First-principles data

Formula; Space group; System; Theory; Result
AuCl3; P21/c; at 8 GPa; rev-vdW-DF2; hole eff. mass (directional harmonic avg.) 0.992 mₑ
Cd2Hg2STe3; P3m1; +1% biaxial strain in the (0001) plane; PBE0-1/3+SOC; "calculated lowest direct band-gap energy E_dir 1.086 eV; strain energy Es 1.590 meV per atom; mean biaxial stress (tension positive) 0.806 GPa"